r2SCAN+D3(BJ) run on monoclinic SrSeO₃ (#11), (100)-oriented surface, 16.9 Å thick layer finished: electron affinity χ = 1.05 eV
HSE06 run on seligmannite PbCuAsS₃ finished: computed largest Eg near the Fermi energy = 1.746 eV, computed E_gap (HOMO-LUMO) = 1.746 eV; vs measured: band gap 1.33 eV (295 K)